Simulation summary

| Formula | Space group | System | Theory | Remark | Calculated VBM–CBM gap [eV] | experiment |
|---|---|---|---|---|---|---|
| In2Sn2O7 | C2/m | at 6 GPa | GGA-PBEsol | - | 1.27 | - |
| TaMoC₂ | No. 166 | (101̄0)-plane biaxial strain: +2.4% | r2SCAN meta-GGA | - | 0.00 | - |
| ScYAl₄N₆ | No. 8 | - | rev-vdW-DF2 | - | 2.59 | - |
| B1 CdS | - | starting from the Pmmn structure | rSCAN | - | 0.57 | CdS (phase not stated): band gap = 2.42 eV (direct, bulk) |
| MgB₂TiO₆ | No. 148 | - | GW (G₀W₀@PBE) | - | 5.09 | - |
| TiO2 | P3121 | +1.5% uniaxial strain along [0001] | GFN1-xTB (tight binding) | - | 3.11 | unstrained TiO2 (anatase, I41/amd): band gap = 3.2 eV |
| BaCaW2O8 | I-4 | - | DFT-LDA | - | 4.05 | - |
| rock-salt HfC | Fm-3m | +2% uniaxial strain along [001], other dimensions held | TPSS | - | 0.00 | - |
| Ge₅HfN₈ | No. 166 | - | HSE06 hybrid DFT | - | 2.23 | - |
| Ga3Te4 | Fd-3m | - | DFT-LDA | - | 0.00 | - |
| In₅Ga₃Se₆S₂ | No. 156 | - | DFT-LDA | - | 0.32 | - |
| SrAg₂ZrSn₂ | No. 160 | - | rev-vdW-DF2 | - | 0.00 | - |
| SnGe₃SSe₃ | No. 6 | +3% axial strain in the [001] direction | GLLB-SC | - | 0.97 | - |
| BaPbPI | No. 25 | using the BaPbAsI cell parameters | GGA-PBE | doubtful: the gap is so narrow that the bands may be crossed or inverted | 0.03 | - |
| cubic perovskite RbPbI₃ | - | - | GW (G₀W₀@PBE) | - | 2.02 | - |
| SiC₃ | No. 115 | (001)-plane biaxial strain: +1.5% | DFT-LDA | - | 1.55 | - |
| InScNP | No. 156 | +2.25% biaxial strain parallel to (0001), zero out-of-plane strain | HSE06 hybrid DFT | - | 1.75 | - |
| Ti8CN3 | P2/m | at 6 GPa | LAK | - | 0.00 | - |
| Ga₄Te₃S | No. 156 | (0001)-plane biaxial strain: -2% | PBE0@PBE | - | 1.64 | - |
| Ga4PSb3 | Pmm2 | on the lattice of In4PSb3 | DFT-LDA | - | 0.00 | - |
| HgMg2SeTe2 | P3m1 | +2.4% biaxial strain in the (0001) plane | GW (G₀W₀@PBE) | - | 0.82 | - |
| YIn3Al2N6 | Cm | on the lattice of YSc3Al2N6 | r2SCAN meta-GGA | - | 1.84 | - |
| Sn₂GeSiN₄ | No. 26 | - | r²SCAN+rVV10 | - | 0.73 | - |
| In₅Al₃N₈ | No. 12 | - | HSE06@PBE | - | 2.17 | - |